DFT results

[r²SCAN] LaMo5O8 (P2_1/c), (011) surface (remark: on (011), next to La, Mo and O): dissociative chemisorption energy of H2 with fragments on neighbouring sites at the r²SCAN level = -0.78 eV
[PBEsol] β-yttrium trialuminide (R-3m): computed band gap = 0.00 eV